Computed values

GGA-PBEsol gives LaPt2Sn2 (I4/mmm) a ΔE_f of -0.85 eV atom⁻¹. rev-vdW-DF2 predicts that ScHfZnSn (P4mm) has a ΔE_f of -0.31 eV atom⁻¹. LDA predicts that Hf4BN3 (Pm-3m, No. 221) has a ΔE_f of -1.82 eV atom⁻¹. rev-vdW-DF2 predicts that CdCN2 (I-4m2, No. 119) has a ΔE_f of 0.07 eV atom⁻¹. GGA-PBEsol predicts that Mg3HgO4 (Imm2, No. 44) has a ΔE_f of -2.01 eV atom⁻¹. r²SCAN predicts that Au2CuSn (R3m, No. 160) has a ΔE_f of 0.00 eV atom⁻¹. SOGGA11 gives CsRbNa2S2 (P4mm, No. 99) a ΔE_f of -0.78 eV atom⁻¹. r²SCAN gives CdSnSeO6 (P312, No. 149) a ΔE_f of -1.15 eV atom⁻¹. HSE06 predicts that Al4PNSb2 (Amm2) has a ΔE_f of -0.28 eV atom⁻¹. HSE06+D3(BJ) predicts that WMo2S5Se (P3m1, No. 156) has a ΔE_f of -1.00 eV atom⁻¹. AM05+SOC gives Sc3Pt2 (P-3m1) (remark: doubtful: it includes the strain energy of another functional's geometry) a ΔE_f of -0.97 eV atom⁻¹. GGA-PBEsol gives Ca2CoO3 (Immm) a ΔE_f of -2.33 eV atom⁻¹. r²SCAN gives ScAl4AgSe8 (R3m, No. 160) a ΔE_f of -1.03 eV atom⁻¹. AM05 gives MgCdRh2N2 (P4/mmm) (remark: doubtful: it includes the strain energy of another functional's geometry) a ΔE_f of 0.13 eV atom⁻¹. r²SCAN predicts that HfZrLiZn (P4mm, No. 99) has a ΔE_f of 0.07 eV atom⁻¹. AM05 gives Cs6H4IBr (C2/m, No. 12) (remark: doubtful: it includes the strain energy of another functional's geometry) a ΔE_f of -0.64 eV atom⁻¹.